Computed values

Compound & Symmetry & System & Theory & Remark & Result \\
\hline
CsInBr$_{3}$ & P$\bar{1}$ & (001)-oriented surface, 8.7 Å thin film & DFT (LDA) & - & calculated band gap 2.65 eV \\
CsRb3Sr4Sb4 & I4mm & - & DFT-HSE06 & - & transverse acoustic velocity v$_{T}$ in polycrystalline form 1.388 km s⁻¹; Debye temperature Θ$_{D}$ from the average sound velocity 128.3 K \\
NaMnBi & P4/nmm & point defect Ge$_\text{Bi}$, substitution level 1/8 & DFT-HSE06 & - & calculated maximum bandgap in the neighbourhood of the Fermi energy 0.536 eV; calculated energy gap between occupied and unoccupied states 0.000 eV \\
FePtNi$_{2}$ & I$\bar{4}$m2 & (100)-oriented surface, 7.3 Å thin film & DFT-PBEsol & - & net spin moment 1.18 μ_B/atom \\
TaTi$_{5}$C$_{4}$Si$_{2}$ & P$\bar{3}$m1 & vanadium substitutional on Ti (site 1 of 3), substitution level 1/20 & DFT-PBEsol & - & N(E) within ~0.4 eV of E$_{F}$ 0.327 states/eV per atom \\
Mg$_{2}$Pd$_{3}$Sn$_{2}$ & R3m & (11$\bar{2}$0)-oriented surface, 6.7 Å thin film & DFT-r2SCAN & - & mean distance to the closest neighbouring atom 2.682 Å; extent of the slab's atomic coordinates along the surface normal 4.775 Å; shortest interatomic distance d$_{min}$ 2.565 Å \\
Nb$_{2}$PdPtGe$_{2}$ & Pmc2$_{1}$ & - & DFT-HSE06 & - & calculated band gap 0.00 eV \\
chalcopyrite zinc silicon phosphide & I$\bar{4}$2d & point defect Co$_\text{Zn}$, substitution level 1/8 & DFT-PBEsol & - & total spin magnetic moment of the cell 2.998 Bohr magnetons; highest spin moment of any atom 1.738 Bohr magnetons \\
CsNpCuS$_{3}$ & Cmcm & point defect Ni$_\text{Cu}$, substitution level 1/6 & PET-OMat-S (machine-learned potential) & - & substitution energy 0.06 eV \\
Mg$_{4}$Zn$_{4}$S$_{7}$Se & Pm & neutral point defect V$_\text{Zn}$ (site 4 of 4), supercell size: 32 atoms & DFT-r2SCAN & - & total spin magnetic moment of the cell 2 Bohr magnetons; highest spin moment of any atom 0.493 Bohr magnetons \\
K$_{2}$LaBiSe$_{4}$ & P2/m & - & DFT-r2SCAN & - & E$_{form}$ -1.51 eV/atom \\
SnGeSi$_{4}$N$_{8}$ & Pm & - & DFT-HSE06 & doubtful: it includes the strain energy of another functional's geometry & E$_{mix}$ (ref. GeSi$_{2}$N$_{4}$ and SnSi$_{2}$N$_{4}$, both P21/m) 22.97 meV/atom \\
Cu$_{2}$HgSiS$_{3}$Se & Cm & - & DFT-HSE06 & - & volume 20.3 Å^3/atom \\
Ni5AlSeS & Cmcm & - & mBEEF & doubtful: it includes the strain energy of another functional's geometry & E$_{mix}$ (ref. Ni$_{5}$AlSe$_{2}$ and Ni$_{5}$AlS$_{2}$, both I4/mmm) -2.310 meV/atom \\
FeCoPt$_{3}$Ni$_{4}$ & Cm & - & DFT-HSE06 & - & volume 13.1 Å^3/atom \\
TaIrSi & Pnma & point defect Pb$_\text{Ir}$, substitution level 1/8 & DFT-PBEsol & - & substitution energy 6.04 eV \\
RbSO2H & C2/m & - & DFT-r2SCAN & - & lattice constant a 10.31 Å; length of lattice vector b 5.940 Å; length of lattice vector c 11.88 Å \\
Pt3Ni5 & Cmmm & Au substituting for Pt (next to 8 Ni and 4 Pt), 1 in 12 & PBEsol+DMFT & - & maximum long-time d-shell magnetic moment in the paramagnetic phase 0.360 Bohr magnetons; largest instantaneous d-electron local moment 1.062 Bohr magnetons \\
MnP-type zirconium monotelluride & - & - & DFT-PBEsol & - & E$_{form}$ -0.95 eV/atom \\
Zr$_{4}$AlC$_{2}$Sb & P$\bar{6}$m2 & - & DFT-PBEsol & - & N(E) within ~0.4 eV of E$_{F}$ 0.416 states/eV per atom \\
Ti$_{3}$InN & Cmmm & point defect S$_\text{N}$, substitution level 1/6 & PET-OMat-S (machine-learned potential) & - & substitution energy 1.87 eV \\
Cr2Ni13 & P-1 & neutral Ni vacancy (site 7 of 7), 30-atom cell & DFT-PBEsol & - & N(E) within ~0.4 eV of E$_{F}$ 1.561 states/eV per atom; DOS spin polarization near E$_{F}$ 1.35 %; total spin magnetic moment of the cell 0.114 Bohr magnetons; highest spin moment of any atom 0.311 Bohr magnetons \\
selenium & P2$_{1}$2$_{1}$2$_{1}$ & neutral point defect Se$_\text{i}$, vs. pure elements, 32 atoms/cell & DFT (LDA) & doubtful: it includes the strain energy of another functional's geometry & defect formation enthalpy ΔH$_{f}$ -0.08 eV \\
rhombohedral RbLi2YCl6 & R-3, No. 148 & - & MACE-MPA-0 (machine-learned potential) & - & single-crystal elastic constant C44 4.48 GPa; Poisson's ratio ν$_{H}$ in the Hill approximation 0.284; v$_{L}$ (polycrystal) 3.185 km s⁻¹; transverse acoustic velocity v$_{T}$ in polycrystalline form 1.748 km s⁻¹; Debye temperature Θ$_{D}$ from the average sound velocity 186.4 K \\